First-principles data

## Al1 C2 Ti1 (P4/mmm)
r2SCAN-L results
energy of formation: -0.21 eV per atom

## V3Au5 (Amm2)
PBEsol+DMFT results
largest lasting moment of a d shell in the paramagnet: 2.654 μB
largest instantaneous moment of a d shell: 3.033 μB

## purple plague (AuAl2) (Fm-3m), (001)-plane biaxial strain: +2.4%
HSE06 results
calculated band gap: 0.00 eV
measured: unstrained AuAl2 (Fm-3m): band gap = 0 eV (a metal, no gap)

## Ga4AlAs5 (R3m)
GFN1-xTB (tight binding) results
volume: 23.6 Å³ per atom